DFT results

Q: What does r2SCAN give for CaMn2Ga9 intermetallic (P6/mmm, hexagonal)?
A: The PDOS(EF) of calcium 3d orbitals per eV per atom of Ca is 0.13, the PDOS(EF) of manganese 3d orbitals per eV per atom of Mn is 0.85, the PDOS(EF) of gallium 4s orbitals per eV per atom of Ga is 0.028 and the PDOS(EF) of gallium 4p orbitals per eV per atom of Ga is 0.23.

Task: estimate the r2SCAN result for La3Mg3AuTl2 intermetallic (P-62m, hexagonal).
Answer: hyperbolic bandwidth 0.00 eV and avg. Im ε_inter for λ from 800 to 2500 nm 33

Q: What does r2SCAN give for Y2Sc2Rh intermetallic (C2/c, monoclinic)?
A: The electron occupation of the 4d subshell per yttrium atom is 2.1, the occupied Y 4d band centre relative to EF is -1.23 eV, the electron occupation of the 3d subshell per scandium atom is 1.7, the occupied Sc 3d band centre relative to EF is -1.51 eV, the electron occupation of the 4d subshell per rhodium atom is 8.4 and the occupied Rh 4d band centre relative to EF is -3.03 eV.

Task: estimate the r2SCAN+rVV10 result for the copper plutonium bromide CuPuBr5 (C2/c, monoclinic).
Answer: magnitude of ms(Cu) with SOC 0.19 μ_B, magnitude of ms(Pu) with SOC 4.08 μ_B and total spin moment M_spin with spin–orbit coupling (SOC) 3.88 μB per formula unit